DFT results

DFT (LDA) predicts that Ga₂Ge₂STe in No. 10 has a formation energy referenced to the R-3m phases of GaGeTe and GaGeS of 0.971 meV atom⁻¹.